Simulation summary

* Y2Au3Al [Fmmm]: r2SCAN meta-GGA field gradient Vzz (Al) 5.05 ×10²¹ V/m², field gradient's asymmetry (Al) 0.07, quadrupole coupling size (Al) 17.9 MHz, highest NQR line (Al) 5.37 MHz
* ZrPdPtIn [F-43m]: r2SCAN meta-GGA electrons per atom (filled shells, Zr 4d) 2.9, band centre from the Fermi level (filled shells, Zr 4d) -3.03 eV, electrons per atom (filled shells, Pd 4d) 9.3, band centre from the Fermi level (filled shells, Pd 4d) -3.43 eV, electrons per atom (filled shells, Pt 5d) 8.9, band centre from the Fermi level (filled shells, Pt 5d) -3.76 eV
* La4Bi2N2S [C2/m]: r²SCAN+rVV10 (remark: metallic, and in good metals electrons carry most of the heat) bulk over shear modulus 1.95, longitudinal sound speed 3.26 km/s, transverse sound speed 1.80 km/s, mean sound speed 2.00 km/s, Debye temperature 197 K, minimum lattice thermal conductivity 0.42 W/(m K)
* TaWRh6 [P4/mmm]: r2SCAN meta-GGA mean Bader charge (Ta) 1.59 e, mean Bader charge (W) 1.12 e, mean Bader charge (Rh) -0.45 e
* NiMnS3 [R-3]: r2SCAN meta-GGA log moment slope with log volume 1.23, hydrostatic bulk modulus 92.0 GPa
* Cs(NO3)2 [C2/c]: r2SCAN meta-GGA net magnetic moment 0.11 μB per atom
* Am(NO3)(SO4)·3H2O [P21/m]: r²SCAN+rVV10 mean Bader basin volume (N) 5.6 Å³, mean Bader basin volume (H) 1.8 Å³, mean Bader basin volume (Am) 16.6 Å³, mean Bader basin volume (S) 3.5 Å³, mean Bader basin volume (O) 15.1 Å³
* CaScB4 [P6/mmm]: r2SCAN meta-GGA nearest neighbours (B–B) 1.84 Å, nearest neighbours (Sc–B) 2.52 Å, nearest neighbours (Ca–B) 2.76 Å
* CaYS2 [P63/mmc]: r2SCAN meta-GGA unscreened plasma energy of free electrons 4.04 eV, least unscreened plasma energy over polarisations 3.89 eV, lowest plasmon 2.09 eV, width of clear window above plasmon 0.00 eV, plasmonic quality −ε1/ε2 at 633 nm 0.25, sunlight absorbed by an opaque piece 54 %
* Fe4IrGa [P4/mmm]: r2SCAN meta-GGA magnetisation 1.79 T, spin polarisation at Fermi level -33 %
* Sr8RhAg2 [C2/m]: r²SCAN+rVV10 volume 43.2 Å³ per atom
* C13H18N4O2 [P-1]: r²SCAN+rVV10 calculated least direct gap 3.95 eV
* La2Pd3ZnSb4 [P-4m2]: r2SCAN meta-GGA colour CIELAB (L*) 76, colour CIELAB (a*) 1, colour CIELAB (b*) 0.00, colour CIELAB (C*) 1
* Pt5Zn4In [P4/mmm]: r2SCAN meta-GGA plasma frequency 6.72 eV, rms Fermi velocity 10.9 ×10⁵ m/s, resistivity times mean free path 12.8 ×10⁻¹⁶ Ω m², lowest plasma frequency 6.04 eV, highest plasma frequency 7.91 eV, resistivity times mean free path along best axis 9.66 ×10⁻¹⁶ Ω m²
* La2WTe6O18 [P3c1]: r²SCAN+rVV10 calculated least direct gap 3.06 eV, calculated band gap with spin-orbit coupling 2.94 eV
* Co2TaAl [P4/mmm]: r2SCAN meta-GGA net magnetic moment 0.53 μB per atom [expt.: Co2TaAl (phase not stated): saturation moment per atom = 0.375 μB (at 4.2 or 5 K)]
* YPSe3S [P-1]: r²SCAN+rVV10 quadrupole coupling size (S) 29.4 MHz, highest NQR line (S) 14.7 MHz
* Cs8AmO6 [R-3]: r²SCAN+rVV10 electrons per atom (filled shells, Cs 5p) 5.9, band centre from the valence band top (filled shells, Cs 5p) -9.79 eV, electrons per atom (filled shells, Am 6d) 1.5, band centre from the valence band top (filled shells, Am 6d) -2.82 eV, electrons per atom (filled shells, Am 5f) 5.9, band centre from the valence band top (filled shells, Am 5f) -1.33 eV
* Hf3TiSi4 [Pm]: r2SCAN meta-GGA absorption of a small sphere in water (400 to 700 nm) 14 μm²/μm³, absorption of a small sphere in water (700 to 1350 nm) 4.9 μm²/μm³
* CoNi2Ga6 [P-3m1]: r2SCAN meta-GGA electrons per atom (filled shells, Ga 4p) 2.1, band centre from the Fermi level (filled shells, Ga 4p) -3.80 eV
* WC-type zirconium monosulfide: r2SCAN meta-GGA shear modulus 92.4 GPa, Young's modulus 229 GPa, Poisson ratio 0.24, density 5.72 g/cm³, hydrostatic bulk modulus 146 GPa, universal anisotropy index 0.55
* Cs2ZrBi2 [Ibam]: r²SCAN shifted to the HSE06 gap + SOC refractive index at 589 nm (along a) 2.72, refractive index at 589 nm (along b) 2.66, refractive index at 589 nm (along c) 3.38
* Cu4Ag3 [I4/mmm]: r2SCAN meta-GGA mean interband ε2 from 800 to 2500 nm 7.8
* C30H2F20O4Pt [P-1]: r²SCAN+rVV10 mean Bader basin volume (Pt) 18.8 Å³, mean Bader basin volume (H) 5.6 Å³, mean Bader basin volume (C) 7.9 Å³, mean Bader basin volume (O) 13.1 Å³, mean Bader basin volume (F) 15.2 Å³
* Hf2Rh3 [C2/m]: r2SCAN meta-GGA reflectance (450 nm) 46 %, reflectance (550 nm) 50 %, reflectance (633 nm) 53 %, reflectance (650 nm) 53 %
* PrAlGe [I41md]: r2SCAN meta-GGA states at the Fermi level per eV per atom of its element (Pr 5d) 0.10, states at the Fermi level per eV per atom of its element (Al 3p) 0.027, states at the Fermi level per eV per atom of its element (Ge 4s) 0.004, states at the Fermi level per eV per atom of its element (Ge 4p) 0.026
* CsNpCuPo3 [Cmcm]: r²SCAN+rVV10 sizes of spin moments (with spin-orbit coupling, Np) 3.48 μB
* Ti3NbIr2 [Cmmm]: r2SCAN meta-GGA nearest neighbours (Ti–Ir) 2.68 Å, nearest neighbours (Ti–Nb) 2.71 Å
* Li5Nb6O18 [P1]: r2SCAN meta-GGA other spins edge below the valence band top 0.01 eV, other spins edge above the conduction band bottom 2.59 eV
* monoclinic cerium tantalate [P21/c]: r²SCAN+U electron density of states mass 2.4 m_e, effective density of conduction states at 300 K 9.3e+19 per cm³, distance to the next conduction band of its spin 0.00 eV, distance to the conduction bottom of the other spin 0.03 eV, hole density of states mass 22 m_e, effective density of valence states at 300 K 2.6e+21 per cm³
* Zr2V3Ru [R-3m]: r2SCAN meta-GGA interband ε2 (3 eV) 19, interband ε2 (5 eV) 11
* La4Pd2Ga5 [P2/m]: r2SCAN meta-GGA (remark: metallic, and in good metals electrons carry most of the heat) bulk over shear modulus 2.85, longitudinal sound speed 3.66 km/s, transverse sound speed 1.79 km/s, mean sound speed 2.01 km/s, Debye temperature 207 K, minimum lattice thermal conductivity 0.48 W/(m K)